Computed values

DFT-r2SCAN predicts that the Mg<sub>Si</sub>-Vac<sub>C</sub> associate in 4H-SiC (4H polytype, charge 0, Cs symmetry, local vibrational mode: the 2nd highest of 3, mostly of atoms other than the defect's Mg, in a phonon gap) has a higher of the kinetic energy distribution (KED) fractions for the 2 carbon atoms 2.08 Å from the defect's magnesium of 0.14, a kinetic energy fraction of the mode localized on the smaller contributor of the 2 C neighbors at 2.08 Å from the defect Mg of 0.13, a mode kinetic energy fraction on the larger contributor of 2 nearby C atoms of 0.10, a fraction of the mode's kinetic energy on a nearby C atom (smaller contribution of 2 such atoms) of 0.09, a squared amplitude of the normalized mass-weighted eigenvector on a C atom 2.10 Å from the defect Mg of 0.07 and a KE(defect Mg)/KE(mode) of 0.04.

DFT-r2SCAN gives the Be<sub>Ga</sub>-Be<sub>i</sub> associate in wurtzite GaN in P6<sub>3</sub>mc (charge +1, Cs symmetry, local vibrational mode: the 9th highest of 10, in a phonon gap) a squared amplitude of the normalized mass-weighted eigenvector on a Ga atom 2.31 Å from the defect Be of 0.03, a higher of the kinetic energy distribution (KED) fractions for the 2 gallium atoms 2.41 Å from the defect's beryllium of 0.03 and a kinetic energy fraction of the mode localized on the smaller contributor of the 2 Ga neighbors at 2.41 Å from the defect Be of 0.03.